Simulation summary

With PET-MAD-S 1.6 (machine-learned potential), we obtain for MgCd₂Sc₆Zn₃ in Cmmm a formation energy per atom of -0.34 eV per atom.
With r²SCAN, we obtain for stannite-type Cu₂ZnSiTe₄ a formation energy per atom of -0.23 eV per atom.
Calculations on MgPtCuIn in F4̄3m with PBEsol+SOC yield a formation energy per atom of -0.38 eV per atom.
Measurements on VB2 (P6/mmm) find a formation enthalpy of -203.67 kJ/mol (298 K). Calculations on AlB2-type vanadium diboride in P6/mmm with mBEEF yield a formation energy per atom of -0.72 eV per atom.
With r²SCAN, we obtain for PbAl₂ZrO₆ in P3̄m1 a formation energy per atom of -2.73 eV per atom.
Calculations on LiCuInAlTeS3 in P1 with r²SCAN yield a formation energy per atom of -0.92 eV per atom.
With LDA, we obtain for Nb₂VS₃ in R32 a formation energy per atom of -1.18 eV per atom.
With AM05, we obtain for LaYAgZn in F-43m a formation energy per atom of -0.21 eV per atom.
Calculations on AgNiCu₂ in Pmm2 with optPBE-vdW yield a formation energy per atom of 0.11 eV per atom.
Calculations on Cu₂CoSiSe₂Te₂ in C2 with r²SCAN (remark: not the ground state) yield a formation energy per atom of -0.22 eV per atom.
With vdW-DF-cx, we obtain for Ti₅Ir in P4/mmm (remark: doubtful: it includes the strain energy of another functional's geometry) a formation energy per atom of -0.33 eV per atom.
Calculations on CaLa in P3̄m1 with r²SCAN yield a formation energy per atom of 0.03 eV per atom.
With LDA, we obtain for Sn₄ZnTe₅ in I4 (remark: doubtful: it includes the strain energy of another functional's geometry) a formation energy per atom of -0.23 eV per atom.
Calculations on VMoS4 in Pm with HSE06+D3(BJ) yield a formation energy per atom of -1.05 eV per atom.
With PET-OMat-S (machine-learned potential), we obtain for Ba₂AgAuAsP in Cm a formation energy per atom of -0.83 eV per atom.
With r²SCAN, we obtain for SrPdO3 in P6322 a formation energy per atom of -1.67 eV per atom.
With PET-MAD-S 1.6 (machine-learned potential), we obtain for LaRu₂SiAs in I4mm a formation energy per atom of -0.94 eV per atom.
With PET-MAD-S 1.6+D3(BJ) (machine-learned potential), we obtain for CsAg₂RhF₆ in R3̄ a formation energy per atom of -1.81 eV per atom.
With HSE06, we obtain for Ir₂InPb in P4/mmm a formation energy per atom of 0.14 eV per atom.
With PET-OMat-S (machine-learned potential), we obtain for Zn₃CdSeS₂Te in Cm a formation energy per atom of -0.65 eV per atom.
Calculations on BAl₄PSb₄ in R3m with PBEsol yield a formation energy per atom of 0.02 eV per atom.
Calculations on Zn2CdSe2Te in Cmc21 with r²SCAN yield a formation energy per atom of -0.72 eV per atom.
Calculations on In2GaAlSb4 in P-4m2 with r2SCAN+rVV10 (remark: doubtful: it includes the strain energy of another functional's geometry) yield a formation energy per atom of -0.19 eV per atom.
With PET-OMAD-S (machine-learned potential), we obtain for In₃AlAsSb₃ in P3m1 a formation energy per atom of -0.10 eV per atom.
With HSE06, we obtain for MgZrCuAg in F4̄3m a formation energy per atom of -0.12 eV per atom.
Experimentally, RbI (B1, Fm-3m) has a formation enthalpy of -333.9 kJ/mol (298.15 K). Calculations on B2 rubidium iodide with RPA@r2SCAN yield a formation energy per atom of -1.86 eV per atom.
Calculations on NaHg₂GaS₄ in I4̄2m with PET-OMat-S (machine-learned potential) yield a formation energy per atom of -0.54 eV per atom.
With PET-OMat-S (machine-learned potential), we obtain for RbMg₄P₂As in P4/mmm a formation energy per atom of -0.64 eV per atom.
With LDA, we obtain for GaB2N2Sb in P3m1 a formation energy per atom of -0.05 eV per atom.
With PET-MAD-S 1.6 (machine-learned potential), we obtain for Hg₃Zn₂S₄Te in R3m a formation energy per atom of -0.45 eV per atom.
With PBEsol, we obtain for LiBeP in F4̄3m a formation energy per atom of -0.51 eV per atom.
With HSE06, we obtain for YMoB₄ in P6/mmm (remark: doubtful: it includes the strain energy of another functional's geometry) a formation energy per atom of -0.55 eV per atom.